Ti8CoIr (P21/m) (2 + 2 superlattice) was studied in DFT (r2SCAN), where its mass density equals 6.718 g/cm3, its nearest-neighbor distance averaged over all atoms equals 2.617 Å, its lattice parameter along the a axis equals 7.147 Å, its unit-cell edge length b equals 3.066 Å, its c-axis lattice parameter equals 14.30 Å and its conventional unit cell angle β equals 90.10 °.